Simulation summary

Compound & Symmetry & System & Theory & Remark & Result \\
\hline
δ-ZnCl2(100) & - & reaction Zn* + 2 Cl* + 2 CO(g) → Zn vacancy + ZnCl2(CO)2(g) at a top Zn atom (originally bonded to 4 Cl), 1.82 nm² cell & ωB97M-V//r²SCAN+rVV10 & not checked against measurements & ΔE_rxn per atom removed (overall reaction) 2.25 eV \\
low-density amorphous InGaZnO4 (5.24 g/cm³) & - & O atom (neighbours Ga at 1.82 Å (which has 4 O), In at 2.10 Å (4 O), In at 2.12 Å (5 O); 3.36 Å from the defect) at an O vacancy holding one H (charge 0; as H on metal; the missing O was bonded to 1 In and 2 Zn; nearest metals Zn at 1.8 Å, In at 1.9 Å, Zn at 2.1 Å, Zn at 2.5 Å and Zn at 3.2 Å) & r2SCAN meta-GGA & a learned potential made the glass; this form is never the stable one in HSE06 & atomic s spin population ρs in the PAW sphere 0.006 electrons; p component of the local spin magnetization in the PAW sphere 0.056 electrons \\
isolated neutral La–La atom pair & - & lowest electronic state found, spin-unrestricted & scalar-relativistic r²SCAN & - & 2M_S at R = 0.35 Å 2; 2M_S at R = 0.4 Å 4; 2M_S at R = 0.45 Å 0.00; 2M_S at R = 0.5 Å 0.00; 2M_S at R = 0.6 Å 0.00; 2M_S at R = 0.7 Å 2 \\
α-quartz SiO2 & - & Ag_i center, net spin 0 μB at charge +1 and 1 μB at charge 0 & HISS + one-dimensional multiphonon theory with HSE06 coupling & one charge is never the lowest (negative U); one vibration describes it poorly; from an extrapolated curve; near or past the s-wave limit, so it only shows fast capture; such values missed their lab check badly, and real capture can be far faster & σn(T = 300 K) for direct multiphonon capture of an electron at a defect of charge +1 3.3e-12 cm² \\
bimolecular oxidative-addition reaction between RhCl(PF3)(g) and HCl(g) producing RhHCl2(PF3)(g) & - & - & ωB97M-V//ωB97X-D3(BJ) & this method missed its lab check on activation energies & Δ‡H at 298 K (triplet PES, referenced to separated reactants) 37.6 kJ mol⁻¹ \\
polar orthorhombic Hf0.5Zr0.5O2 whose cation sites are 3.12% Ga and 3.12% Sc, with 1.56% of the O sites vacant to compensate & - & stress-free, one quasi-random Hf15Zr15GaScO63 cell & r²SCAN+rVV10 & - & cell volume normalized per cation site 33.39 Å3; mean polar displacement of the anions from their fluorite sites 0.264 Å \\
surface reaction H2O* + Cl* ⟶ HCl* + OH* on the Co/Si-terminated CoSi2(110) slab & - & - & rev-vdW-DF2 & not checked against measurements & surface reaction energy ΔE, each adsorbate in its own cell 0.31 eV \\
reaction Ir(MeCp)(cod)(g) + 9/2 CH3CH2OH(g) → Ir(s) + 9/2 CH3CHO(g) + 7 C2H4(g) & - & cod: 1,5-cyclooctadiene & ωB97M-V with measured sublimation enthalpies & this method missed its lab check & reaction enthalpy at 298 K 5.28 eV \\
gas-phase reaction GeCl3(NHEt) → GeCl3 + NHEt & - & - & r²SCAN-D4//PBE0-D3(BJ) & not checked against measurements & bond dissociation energy at 298 K (as an enthalpy) 295.7 kJ mol⁻¹ \\
gaseous ZnCl2(CO) & - & name: carbonyldichlorozinc & ωB97M-V//ωB97X-D3(BJ) & - & energy of the optimised cation relative to the vertically ionised molecule -0.75 eV; anion relaxation energy (E_relaxed − E_neutral geometry) -1.23 eV \\
Al3 Sc1 & Pm-3m, #221 & Cr_Al center & r2SCAN meta-GGA & - & point-defect relaxation volume from a 216-site supercell calculation 2.1 Å3; distance from the point-defect atom to the closest aluminum atom 2.84 Å; QTAIM charge of the Cr defect atom -0.16 e; local magnetic moment of the Cr defect atom, positive when parallel to the cell's total moment 3.54 μ_B \\
sublimation 1/2 Al2(OtBu)6(s) → AlC12H27O3(g) & - & molecular crystal, space group P-1, 1 formula unit per primitive cell, hypothetical packing copied from the In analogue, an ordered model of a disordered crystal & rev-vdW-DF2 & this method missed its lab check on differences between like compounds & ZPE correction to the sublimation energy -4.9 kJ mol⁻¹ \\